crystal  symmetry  case  functional  remark  surface formation energy [J m⁻²]
Pt4Cu5(001)  I4/mmm  5.7 Å film  r2SCAN+SOC  doubtful: it includes the strain energy of another functional's geometry  2.02
YbPtSb  F-43m  (110) surface, 4.6 Å film  GGA-PBEsol  -  0.99
SrMgZn2Si2  P-3m1  (11-20) surface, 4.2 Å film  GGA-PBEsol  -  0.88
IrCu3(11-20)  R-3m  6.5 Å film  DFT-LDA  doubtful: it includes the strain energy of another functional's geometry  2.83
Ti4CuGa5(110)  P4/m  8.8 Å film  r2SCAN+SOC  doubtful: it includes the strain energy of another functional's geometry  2.11
Sc5C(11-20)  R-3m  8.1 Å film  HSE  doubtful: it includes the strain energy of another functional's geometry  1.55
La2RhAs2(10-10)  P6_3/mmc  11.0 Å film  GGA-PBEsol  -  1.29
RbTlI2  R-3m  (10-10) surface, 7.2 Å film  HSE  -  0.16
Ni2AuSn(101)  I4/mmm  8.8 Å film  PET-OMat-S (machine-learned potential)  -  0.94
CaNi4Sb2(101)  I4/mcm  13.5 Å film  r²SCAN  -  1.23
Zr2VCo3(10-10)  P6_3/mmc  13.0 Å film  HSE  doubtful: it includes the strain energy of another functional's geometry  2.43
Sc4Ru2PdGa(11-20)  R-3m  11.4 Å film  HSE  doubtful: it includes the strain energy of another functional's geometry  1.67
Sr3SiO(001)  Pnma  10.6 Å film  r2SCAN+D4  -  0.69
tetragonal AISe(110)  -  4.3 Å film  PET-OMat-S+D3(BJ) (machine-learned potential)  -  0.41
Cs2AuH5  I4mm  (100) surface, 12.4 Å film  HSE  -  0.14
TiPdSi(010)  Pnma  3.7 Å film  HISS+SOC  doubtful: it includes the strain energy of another functional's geometry  2.13
ordered Cd0.75Hg0.25Se(110)  Pmn2_1  11.3 Å film  r²SCAN  -  0.27
HfPd4Zn5(101)  P4/mmm  6.0 Å film  GGA-PBEsol  -  1.78
ilmenite-type calcium metastannate(10-11)  -  9.1 Å film  r2SCAN+rVV10+SOC  -  1.62
Ir4Ni  R-3m  (10-11) surface, 7.0 Å film  GGA-PBEsol  -  3.15
CaNi4Si2(001)  P4_2/mnm  5.4 Å film  SCAN+rVV10  doubtful: it includes the strain energy of another functional's geometry  2.11
LaAuS2(001)  Pmma  5.8 Å film  HSE  -  0.24
nickel monotelluride (NiTe)  R3m  (11-20) facet, 20.7 Å film  optB88-vdW  doubtful: it includes the strain energy of another functional's geometry  0.69
FePd5(010)  Cmmm  11.4 Å film  HSE  doubtful: it includes the strain energy of another functional's geometry  1.42